First-principles data

Q: What does PBE0-D3(BJ)//ωB97X-D3(BJ) give for the gas-phase dissociative ionization e⁻ + MoH2F2 → MoHF2⁺ + H + 2 e⁻ (remark: not checked against measurements; a ground state's spin is unsure)?
A: The 0 K thermochemical limit for the reaction is 11.54 eV.